Computed values

Formula & Case & Method & Remark & Result \\
\hline
otherwise H-covered AlN(0001)-2×2 with N adatoms & reaction SiH3* + H* → SiH4(g) (recombinative desorption) at an adatom and the nearest rest atom (N-SiH3 and Al-H), 1.00 nm² cell & transition-state theory on rev-vdW-DF2//r2SCAN+rVV10 & r2SCAN+rVV10 missed its lab check on barriers; the products lie above the transition state & log10[k(1100 °C)/s⁻¹] 2.3; log10[k(1350 °C)/s⁻¹] 3.9; log10[k(1600 °C)/s⁻¹] 5.0 \\
H-terminated Si0.5Ge0.5(100)-(2×1) with one H per dimer atom & etch step (*Ge)(*Si)GeF2 + HF(g) + H2O(g) → (*Si)GeF3 + *GeH + H2O(g) (HF breaking the Ge-Ge back bond, with H2O as the proton's relay; once the site has reacted with 1 HF), Ge site (starting bonds F 1.75, F 1.77, Si 2.39, Ge 2.42 Å) whose 2.42 Å bond is broken, cell area 1.22 nm² & transition-state theory on rev-vdW-DF2//r2SCAN+rVV10 & r2SCAN+rVV10 missed its lab check on barriers; one random arrangement of the alloy & common logarithm of the rate coefficient in s⁻¹ for crossing the barrier from the adsorbed state at 25 °C -15.3; common logarithm of the rate coefficient in s⁻¹ for crossing the barrier from the adsorbed state at 250 °C -3.7; common logarithm of the rate coefficient in s⁻¹ for crossing the barrier from the adsorbed state at 600 °C 2.5 \\
NH2/OH/NH-terminated a-Si2N2O (1.7, 3.4 and 3.4 groups/nm², respectively) & etch step (*N)(*O)2Si(NH2) + HF(g) + NH3(g) → (*O)2SiF(NH2) + *NH + NH3(g) (HF breaking the Si-N back bond, with NH3 as the proton's relay), central Si with r(Si–O) = 1.63, 1.64 Å and r(Si–N) = 1.71, 1.72 Å before reaction, scissile bond 1.72 Å, A_cell = 1.18 nm² & transition-state theory on rev-vdW-DF2//r2SCAN+rVV10 & r2SCAN+rVV10 missed its lab check on barriers; a higher saddle may lie on the way; a proton is already shared or passed in the adsorbed state; its edge-sharing tetrahedra may be unusually reactive; one patch of a glass that a learned potential made; one site of one small amorphous model; other bonds change too; the surface is metastable, as it has a lower form & common logarithm of the rate coefficient in s⁻¹ for crossing the barrier from the adsorbed state at 25 °C -8.3; common logarithm of the rate coefficient in s⁻¹ for crossing the barrier from the adsorbed state at 250 °C 1.1; common logarithm of the rate coefficient in s⁻¹ for crossing the barrier from the adsorbed state at 600 °C 6.2 \\
hydroxylated anatase TiO2(001), with 4.7 terminal OH per nm² & reaction O-H* + TiCp(OMe)3 → O-Ti(C5H5)(OMe)2* + MeOH (first ligand exchange), 1.28 nm² cell & transition-state theory on HSE06-D3(BJ)//r2SCAN+rVV10 & r2SCAN+rVV10 missed its lab check on barriers; a higher saddle may lie on the way; a lower path may exist & log10 of the rate coefficient in s⁻¹ for crossing the barrier out of the adsorbed state at 100 °C 7.0; log10 of the rate coefficient in s⁻¹ for crossing the barrier out of the adsorbed state at 200 °C 8.3; log10 of the rate coefficient in s⁻¹ for crossing the barrier out of the adsorbed state at 300 °C 9.1; log10 of the rate coefficient in s⁻¹ for crossing the barrier out of the adsorbed state at 400 °C 9.7 \\
α-cristobalite SiO2(101) terminated by 4.9 non-geminal single silanol groups per nm² & reaction O-Fe(C5H5)* + O3 → O-Fe(C5H5O3)* (oxidant's insertion; following O-H* + FeCp2 → O-Fe(C5H5)* + CpH; the grafted Fe is bonded to one O and one OH of the surface), 1.63 nm² simulation cell & transition-state theory on RPBE//r2SCAN+rVV10 & not checked against measurements; a barrierless path may exist; one determinant describes ozone poorly & log₁₀ of the first-order rate constant for crossing the barrier from an intermediate, in s⁻¹, at 300 °C 8.0; log₁₀ of the first-order rate constant for crossing the barrier from an intermediate, in s⁻¹, at 400 °C 8.6 \\
α-Al2O3(0001) bearing 15.3 bridging OH per nm² (hydroxylated) & reaction O-H* + ZrI4 → O-ZrI3* + HI (first ligand exchange), computational cell spanning 1.37 nm^2 & transition-state theory on r2SCAN+rVV10 & this method missed its lab check on barriers; a higher saddle may lie on the way; a lower path may exist & common logarithm of the rate coefficient in s⁻¹ for reaction from the adsorbed state at T = 100 °C -8.5; common logarithm of the rate coefficient in s⁻¹ for reaction from the adsorbed state at T = 200 °C -3.9; common logarithm of the rate coefficient in s⁻¹ for reaction from the adsorbed state at T = 300 °C -0.9; common logarithm of the rate coefficient in s⁻¹ for reaction from the adsorbed state at T = 400 °C 1.2 \\
H-terminated Si(100)-(2×1) with one H per dimer atom & reaction Si-H* + ZrI4 → Si-ZrI3* + HI (ligand exchange on a hydrogen-ended surface), computational cell spanning 1.18 nm^2 & transition-state theory on rev-vdW-DF2//r2SCAN+rVV10 & not checked against measurements & common logarithm of the rate coefficient in s⁻¹ for reaction from the adsorbed state at T = 300 °C -0.2; common logarithm of the rate coefficient in s⁻¹ for reaction from the adsorbed state at T = 400 °C 1.7 \\
clean Si0.5Ge0.5(001)-(2×1) strained to Si (−2.0%) & reaction S (adatom) + Si (top layer) → S (top layer) + Si (adatom) (an adatom's exchange into the top layer), 2.36 nm² simulation cell & transition-state theory on rev-vdW-DF2//r2SCAN+rVV10 & not checked against measurements; its electronic state is in doubt; one random arrangement of the alloy & log10[k(400 °C)/s⁻¹] 2.4; log10[k(600 °C)/s⁻¹] 4.9; log10[k(800 °C)/s⁻¹] 6.4; log10[k(1000 °C)/s⁻¹] 7.5 \\
unpassivated Cu(111) surface & reaction F* + SiF3* → SiF4 (ligand's removal by a reducing agent's fragment; following SiF4 → SiF3* + F*; the grafted Si is bonded to two Cu of the surface), 0.88 nm² simulation cell & transition-state theory on r2SCAN+rVV10 & not checked against measurements & log10[k(100 °C)/s⁻¹] 7.8; log10[k(200 °C)/s⁻¹] 8.8; log10[k(300 °C)/s⁻¹] 9.4; log10[k(400 °C)/s⁻¹] 9.9 \\
bixbyite-structure In2O3(111) fluorinated to 3.4 F per nm² & ligand transfer F* + SiCl2(CH3)2 → Cl* + SiFCl(CH3)2, which hands Cl to a top In atom (originally bonded to 3 O and 3 F), in-plane supercell area: 1.78 nm2 & transition-state theory on rev-vdW-DF2//r2SCAN+rVV10 & r2SCAN+rVV10 missed its lab check on barriers; the reagent may bind far more strongly at the surface's O & log10 of the unimolecular rate constant in s⁻¹ at 150 °C, adsorbed state to transition state 1.3; log10 of the unimolecular rate constant in s⁻¹ at 250 °C, adsorbed state to transition state 3.2; log10 of the unimolecular rate constant in s⁻¹ at 350 °C, adsorbed state to transition state 4.5 \\
stepped 4H-SiC(0001) surface with bilayer steps, H-terminated except at the reaction site & reaction SiH3* + H* → SiH2* + H2(g) (elimination from an adsorbed fragment; the group's H leaves with the other site's H) at an atom of a step's edge and a top atom bonded to it (C-SiH3 and Si-H), 2.62 nm² simulation cell & transition-state theory on ωB97M-V//r2SCAN+rVV10 & not checked against measurements & log10 kIS→TS (k in s⁻¹, IS = start of the path) at 1100 °C 1.1; log10 kIS→TS (k in s⁻¹, IS = start of the path) at 1350 °C 3.0; log10 kIS→TS (k in s⁻¹, IS = start of the path) at 1600 °C 4.5 \\
InN (10-10) surface, otherwise clean & reaction H* + H* → H2(g) (recombinative desorption) at two top atoms that face each other across a trough (In-H and N-H), 1.61 nm² simulation cell & transition-state theory on HSE06-D3(BJ)//r2SCAN+rVV10 & r2SCAN+rVV10 missed its lab check on barriers & log10[k(400 °C)/s⁻¹] 1.3; log10[k(550 °C)/s⁻¹] 3.5; log10[k(700 °C)/s⁻¹] 4.9 \\
wurtzite-structured ZnO(10-10) with no adsorbates & reaction AlMe2(OiPr) → AlMe(OiPr)* + Me* (dissociative adsorption), 1.34 nm² simulation cell & transition-state theory on RPBE//r2SCAN+rVV10 & r2SCAN+rVV10 missed its lab check on barriers & log10 of the rate coefficient in s⁻¹ for crossing the barrier out of the adsorbed state at 100 °C 10.1; log10 of the rate coefficient in s⁻¹ for crossing the barrier out of the adsorbed state at 200 °C 10.5; log10 of the rate coefficient in s⁻¹ for crossing the barrier out of the adsorbed state at 300 °C 10.9; log10 of the rate coefficient in s⁻¹ for crossing the barrier out of the adsorbed state at 400 °C 11.1 \\
uncovered Ge(100)-p(2×2) with buckled surface dimers & reaction TiCl3* → TiCl2* + Cl* (further dissociation; following TiCl4 → TiCl3* + Cl*; the grafted Ti is bonded to two Ge of the surface), 1.28 nm² simulation cell & transition-state theory on RPBE//r2SCAN+rVV10 & not checked against measurements; a spin crossing wasn't calculated & log10[k(100 °C)/s⁻¹] -10.2; log10[k(200 °C)/s⁻¹] -5.4; log10[k(300 °C)/s⁻¹] -2.3; log10[k(400 °C)/s⁻¹] -0.1 \\
β-Si3N4 (0001) surface with NH2 and NH densities of 6.0 and 6.0 nm⁻², respectively & reaction N-ZrCl3* + NH3 + NH3 → N-ZrCl2(NH2)* + NH3·HCl (co-reactant's ligand exchange; following N-H* + ZrCl4 → N-ZrCl3* + HCl; the grafted Zr is bonded to one N and three NH2 of the surface), 1.50 nm² simulation cell & transition-state theory on r2SCAN+rVV10 & this method missed its lab check on barriers; the products lie above the transition state & log10 of the rate coefficient in s⁻¹ for crossing the barrier out of the adsorbed state at 100 °C 1.6; log10 of the rate coefficient in s⁻¹ for crossing the barrier out of the adsorbed state at 200 °C 3.4; log10 of the rate coefficient in s⁻¹ for crossing the barrier out of the adsorbed state at 300 °C 4.6; log10 of the rate coefficient in s⁻¹ for crossing the barrier out of the adsorbed state at 400 °C 5.4 \\
hydroxylated β-Ga2O3(010) with 5.8 terminal and 5.8 bridging OH/nm² & reaction O-GaEt2* + N2O → O-GaEt(OEt)* + N2 (oxidant's insertion; following O-H* + GaEt3 → O-GaEt2* + C2H6; the grafted Ga is bonded to one O and one OH of the surface), 1.37 nm² simulation cell & transition-state theory on rev-vdW-DF2//r2SCAN+rVV10 & not checked against measurements & log10 of the rate coefficient in s⁻¹ for crossing the barrier out of the adsorbed state at 300 °C -3.0; log10 of the rate coefficient in s⁻¹ for crossing the barrier out of the adsorbed state at 400 °C -0.6 \\
β-ZrF4(-111) & ligand transfer F* + AlCl(CH3)2 → Cl* + AlF(CH3)2, which hands Cl to a top Zr atom (originally bonded to 6 F), 1.80 nm² cell & transition-state theory on r2SCAN+rVV10 & this method missed its lab check on barriers; a barrierless path may exist; a higher saddle may lie on the way; a lower path may exist; the products lie above the transition state & log10 of the unimolecular rate constant in s⁻¹ at 150 °C, adsorbed state to transition state 4.9; log10 of the unimolecular rate constant in s⁻¹ at 250 °C, adsorbed state to transition state 6.5; log10 of the unimolecular rate constant in s⁻¹ at 350 °C, adsorbed state to transition state 7.6 \\
hydroxylated monoclinic-phase ZrO2 (-111), bridging OH site density 4.5 per nm² & reaction O-Zr(C5H5)(NMe2)2* → O-ZrH(C5H5)(NMe2)* + MeN=CH2 (β-hydride elimination; following O-H* + ZrCp(NMe2)3 → O-Zr(C5H5)(NMe2)2* + HNMe2; the grafted Zr is bonded to two O of the surface), 1.33 nm² simulation cell & transition-state theory on HSE06-D3(BJ)//r2SCAN+rVV10 & not checked against measurements; a lower path may exist; the saddle may be that of another motion & log10[k(100 °C)/s⁻¹] -16.3; log10[k(200 °C)/s⁻¹] -9.9; log10[k(300 °C)/s⁻¹] -5.8; log10[k(400 °C)/s⁻¹] -2.9 \\
clean Si0.75Ge0.25(001)-(2×1) strained to Si (−1.0%) & reaction Se (adatom) + Si (top layer) → Se (top layer) + Si (adatom) (an adatom's exchange into the top layer), 2.36 nm² simulation cell & transition-state theory on HSE06-D3(BJ)//r2SCAN+rVV10 & not checked against measurements; a bare dimer is flat rather than buckled in some state; one random arrangement of the alloy & log10[k(400 °C)/s⁻¹] 1.0; log10[k(600 °C)/s⁻¹] 3.7; log10[k(800 °C)/s⁻¹] 5.5; log10[k(1000 °C)/s⁻¹] 6.6 \\
biaxially strained (+1.5%) clean Si(001)-(2×1) & reaction Pb (adatom) + Si (top layer) → Pb (top layer) + Si (adatom) (an adatom's exchange into the top layer), 2.44 nm² simulation cell & transition-state theory on HSE06-D3(BJ)//r2SCAN+rVV10 & not checked against measurements; a bare dimer is flat rather than buckled in some state; a structure isn't fully relaxed; its electronic state is in doubt; on this stretched face a flat dimer may be lower & log10[k(400 °C)/s⁻¹] -1.2; log10[k(600 °C)/s⁻¹] 2.1; log10[k(800 °C)/s⁻¹] 4.2; log10[k(1000 °C)/s⁻¹] 5.6 \\
RuAl(110) with 6.0 Cl per nm² on its terrace & etch step *RuCl + *Cl → RuCl2(g) (the Ru is an adatom, and takes Cl from the terrace), 1.00 nm² cell & transition-state theory on RPBE//r2SCAN+rVV10 & not checked against measurements; its electronic state is in doubt; r2SCAN+rVV10's magnetism here may be an artefact; the products lie above the transition state & lg(k/s⁻¹) for passage over the barrier at 25 °C -1.5; lg(k/s⁻¹) for passage over the barrier at 250 °C 4.6; lg(k/s⁻¹) for passage over the barrier at 600 °C 7.8 \\
GaN (10-10) surface, otherwise clean & reaction H* + H* → H2(g) (recombinative desorption) at two bonded surface atoms (Sc-H and N-H), 1.32 nm² simulation cell & transition-state theory on RPBE//r2SCAN+rVV10 & r2SCAN+rVV10 missed its lab check on barriers & log10[k(700 °C)/s⁻¹] 9.0; log10[k(900 °C)/s⁻¹] 9.6; log10[k(1100 °C)/s⁻¹] 10.1 \\
unpassivated Ta(110) surface & reaction Et* + H* → C2H6 (ligand's removal by adsorbed hydrogen; following C2H6 → Et* + H*), 1.23 nm² simulation cell & transition-state theory on rev-vdW-DF2//r2SCAN+rVV10 & not checked against measurements & log10[k(100 °C)/s⁻¹] -9.8; log10[k(200 °C)/s⁻¹] -4.8; log10[k(300 °C)/s⁻¹] -1.6; log10[k(400 °C)/s⁻¹] 0.7 \\
otherwise H-saturated Ge(110) & reaction F* + H* → HF(g) (recombinative desorption) at two top atoms that face each other across a trough (Ge-F and Sn-H), 1.36 nm² simulation cell & transition-state theory on rev-vdW-DF2//r2SCAN+rVV10 & r2SCAN+rVV10 missed its lab check on barriers; the products lie above the transition state & log10[k(300 °C)/s⁻¹] 5.0; log10[k(400 °C)/s⁻¹] 6.2; log10[k(500 °C)/s⁻¹] 7.0 \\
Ru(10-10) with 1.1 O per nm² on its terrace & etch step *Ru + *O → RuO(g) (the Ru is an adatom, and takes O from the terrace), 0.92 nm² cell & transition-state theory on rev-vdW-DF2//r2SCAN+rVV10 & not checked against measurements; a structure isn't fully relaxed; its electronic state is in doubt; r2SCAN+rVV10's magnetism here may be an artefact; the products lie above the transition state & lg(k/s⁻¹) for passage over the barrier at 25 °C -0.7; lg(k/s⁻¹) for passage over the barrier at 250 °C 5.2; lg(k/s⁻¹) for passage over the barrier at 600 °C 8.3 \\
GaSb (110) surface, otherwise clean & reaction Cl* + H* → HCl(g) (recombinative desorption) at two bonded surface atoms (Ga-Cl and Sb-H), 1.58 nm² simulation cell & transition-state theory on rev-vdW-DF2//r2SCAN+rVV10 & r2SCAN+rVV10 missed its lab check on barriers & log10[k(400 °C)/s⁻¹] 5.2; log10[k(550 °C)/s⁻¹] 6.7; log10[k(700 °C)/s⁻¹] 7.7 \\
hydroxylated monoclinic HfO2 (001) with a bridging OH density of 7.6 nm⁻² & reaction O-H* + O-SiH2(NEt2)* → (O)2SiH2* + HNEt2 (later ligand exchange; following O-H* + SiH2(NEt2)2 → O-SiH2(NEt2)* + HNEt2; the grafted Si is bonded to one O of the surface), computational cell spanning 1.06 nm^2 & transition-state theory on HSE06-D3(BJ)//r2SCAN+rVV10 & r2SCAN+rVV10 missed its lab check on barriers & lg(k/s⁻¹) for passage through the transition state at 100 °C -0.1; lg(k/s⁻¹) for passage through the transition state at 200 °C 2.5; lg(k/s⁻¹) for passage through the transition state at 300 °C 4.3; lg(k/s⁻¹) for passage through the transition state at 400 °C 5.5 \\
GaAs (110) surface, otherwise clean & reaction AsH2C(CH3)3(g) + CH3* → AsHC(CH3)3* + CH4(g) (exchange with a surface group; the molecule's H atom bonds to the surface group's C atom, and the rest of the molecule stays on the surface) at a surface Ga atom, neighbouring As capped by H, 1.35 nm² simulation cell & transition-state theory on HSE06-D3(BJ)//r2SCAN+rVV10 & not checked against measurements & log10 of the rate coefficient in s⁻¹ for crossing the barrier out of the adsorbed state at 400 °C 3.3; log10 of the rate coefficient in s⁻¹ for crossing the barrier out of the adsorbed state at 550 °C 4.9; log10 of the rate coefficient in s⁻¹ for crossing the barrier out of the adsorbed state at 700 °C 6.1 \\